DFT results

r2SCAN with spin–orbit coupling gives LiNbO3-type ScFeO3 a magnetocrystalline anisotropy constant of -0.035 MJ/m³ and a magnetic anisotropy ΔE of -0.012 meV per magnetic atom.